DFT results

With r2SCAN, we obtain for SmThGe2 (Amm2, orthorhombic) a theoretical density of 8.72 g/cc, an E_hull (compound itself excluded from the hull) of 79 meV per atom and a Fermi-level density of states of 0.49 per eV per atom.